{"compound": "In7NAs6", "space_group": "R3m", "method": "SevenNet-l3i5 (machine-learned potential)", "enthalpy of formation [eV per atom]": -0.10}
{"compound": "cubic CsGeBr3", "space_group": "Pm-3m", "method": "r2SCAN+rVV10", "enthalpy of formation [eV per atom]": -1.42}
{"compound": "ordered Zn₀.₂Hg₀.₈S₀.₂Se₀.₈", "space_group": "Imm2", "method": "PET-MAD-S 1.6 (machine-learned potential)", "enthalpy of formation [eV per atom]": -0.37}
{"compound": "HfCrN", "space_group": "P4/nmm", "method": "OFR2", "enthalpy of formation [eV per atom]": -1.27}
{"compound": "AlB4Sb5", "space_group": "R3m", "method": "LAK", "remark": "doubtful: it includes the strain energy of another functional's geometry", "enthalpy of formation [eV per atom]": 0.36}
{"compound": "Ba₂Pt₂Zn", "space_group": "R3̄m", "method": "AM05", "remark": "doubtful: it includes the strain energy of another functional's geometry", "enthalpy of formation [eV per atom]": -0.55}
{"compound": "TiGe₂O₆", "space_group": "P3̄1m", "method": "PBEsol", "enthalpy of formation [eV per atom]": -2.15}
{"compound": "HfTi₄ZrN₆", "space_group": "P4/mmm", "method": "mBEEF", "remark": "doubtful: it includes the strain energy of another functional's geometry", "enthalpy of formation [eV per atom]": -1.80}
{"compound": "Pb₃Sn₂S₂Se₃", "space_group": "R3m", "method": "SevenNet-0 (machine-learned potential)", "enthalpy of formation [eV per atom]": -0.50}
{"compound": "Zr3Cu4Ge2", "space_group": "P-62m", "method": "optB88-vdW", "enthalpy of formation [eV per atom]": -0.48}
{"compound": "V₂MoN₃", "space_group": "R32", "method": "HSE06", "enthalpy of formation [eV per atom]": -1.01}
{"compound": "Pb₂HgSnSe₄", "space_group": "P2/m", "method": "r2SCAN", "enthalpy of formation [eV per atom]": -0.45}
{"compound": "ordered Mg₀.₈₇₅Hg₀.₁₂₅O", "space_group": "R3̄m", "method": "r2SCAN", "enthalpy of formation [eV per atom]": -2.65}
{"compound": "Ti₄WZn₃", "space_group": "P4/mmm", "method": "HSE06", "remark": "doubtful: it includes the strain energy of another functional's geometry", "enthalpy of formation [eV per atom]": -0.14}
{"compound": "chalcopyrite GaP₀.₅As₀.₅", "method": "r2SCAN", "enthalpy of formation [eV per atom]": -0.49}
{"compound": "HfZrTi2N4", "space_group": "Pmm2", "method": "HSE06", "enthalpy of formation [eV per atom]": -1.70}
{"compound": "SrPt₂In₂", "space_group": "I4/mmm", "method": "r2SCAN", "enthalpy of formation [eV per atom]": -0.80}
{"compound": "LaPd₄Zn₂", "space_group": "I4/mmm", "method": "rMS-RPBEl", "remark": "doubtful: it includes the strain energy of another functional's geometry", "enthalpy of formation [eV per atom]": -0.63}
{"compound": "LaC", "space_group": "I-43m", "method": "SOGGA", "enthalpy of formation [eV per atom]": 0.78}
{"compound": "Al₂B", "space_group": "R3̄m", "method": "HSE06", "remark": "doubtful: it includes the strain energy of another functional's geometry", "enthalpy of formation [eV per atom]": 0.02}
{"compound": "YCuSe₂", "space_group": "C2/m", "method": "r2SCAN", "enthalpy of formation [eV per atom]": -1.44}
{"compound": "Hf₂MnRh", "space_group": "P4/mmm", "method": "r2SCAN+rVV10", "remark": "doubtful: it includes the strain energy of another functional's geometry", "enthalpy of formation [eV per atom]": -0.57}
{"compound": "ordered Ge₀.₅Sn₀.₅S₁.₅Te₀.₅", "space_group": "P3m1", "method": "SCAN+rVV10", "enthalpy of formation [eV per atom]": -0.19}
{"compound": "BaGa₂O₄", "space_group": "P2₁", "method": "r2SCAN+D4", "remark": "doubtful: it includes the strain energy of another functional's geometry", "enthalpy of formation [eV per atom]": -2.48}
{"compound": "BaAgC₂", "space_group": "P4/mmm", "method": "OFR2", "enthalpy of formation [eV per atom]": 1.36}
{"compound": "LaCu2Zn3", "space_group": "P6/mmm", "method": "PBEsol", "enthalpy of formation [eV per atom]": -0.29}
{"compound": "VRu₅", "space_group": "Cmmm", "method": "MACE-MPA-0 (machine-learned potential)", "enthalpy of formation [eV per atom]": 0.00}
{"compound": "Sc₃AuGa₂AlGe₂", "space_group": "Amm2", "method": "r2SCAN+SOC", "enthalpy of formation [eV per atom]": -0.70}
{"compound": "ZrTiCu", "space_group": "Imma", "method": "OFR2", "remark": "doubtful: it includes the strain energy of another functional's geometry", "enthalpy of formation [eV per atom]": -0.03}
{"compound": "MgAl₂Se₄", "space_group": "R3̄m", "method": "PET-MAD-S 1.6+D3(BJ) (machine-learned potential)", "enthalpy of formation [eV per atom]": -1.14}
{"compound": "Ti₂W₅", "space_group": "R3̄m", "method": "PET-MAD-S 1.6 (machine-learned potential)", "enthalpy of formation [eV per atom]": -0.14}
{"compound": "Nb₃RuCN₂", "space_group": "Immm", "method": "r2SCAN", "enthalpy of formation [eV per atom]": -0.69}